- Pd₂Pt₆In [P4₂/mnm, no. 136]: DFT-r2SCAN absorption of a small sphere in water (400 to 700 nm) 15 μm²/μm³, absorption of a small sphere in water (700 to 1350 nm) 2.8 μm²/μm³
- Ni₄AlGe₃ [Cm, no. 8]: DFT-r2SCAN absorption of a small sphere in water (400 to 700 nm) 18 μm²/μm³, absorption of a small sphere in water (700 to 1350 nm) 6.1 μm²/μm³
- NbWCo [Fddd]: DFT-r2SCAN absorption of a small sphere in water (400 to 700 nm) 9.8 μm²/μm³, absorption of a small sphere in water (700 to 1350 nm) 3.5 μm²/μm³
- Zr₂Te [C2/m, no. 12]: DFT-r2SCAN absorption of a small sphere in water (400 to 700 nm) 13 μm²/μm³, absorption of a small sphere in water (700 to 1350 nm) 4.4 μm²/μm³
- SrTiNi₂ [P4/mmm, no. 123]: DFT-r2SCAN absorption of a small sphere in water (400 to 700 nm) 18 μm²/μm³, absorption of a small sphere in water (700 to 1350 nm) 5.3 μm²/μm³
- LaPtZn3 [Cmcm]: DFT-r2SCAN absorption of a small sphere in water (400 to 700 nm) 22 μm²/μm³, absorption of a small sphere in water (700 to 1350 nm) 4.5 μm²/μm³
- Ca₂Y₃Se₆ [C2/m, no. 12]: r²SCAN+rVV10 absorption of a small sphere in water (400 to 700 nm) 0.96 μm²/μm³, absorption of a small sphere in water (700 to 1350 nm) 11 μm²/μm³
- CaAg₇Ga₅ [Imm2, no. 44]: DFT-r2SCAN absorption of a small sphere in water (400 to 700 nm) 13 μm²/μm³, absorption of a small sphere in water (700 to 1350 nm) 3.0 μm²/μm³